DFT results

Crystal	Symmetry	System	Method	Average C–Ga bond length (3 bonds of the defect C, 64-site supercell, single k-point) [Å]	Total magnetic moment (spin contribution) [μ_B]
zinc-blende GaAs	F-43m	C on As's site next to a vacancy of As, charge +2, Cs symmetry	r2SCAN	2.027	0